r2SCAN run on WLi4O5 [I4/m, no. 87] finished: net magnetic moment = 0.0 μB/atom
LAK run on Mg2ScCSb [P4/mmm, no. 123] finished: net magnetic moment = 0.0 μB/atom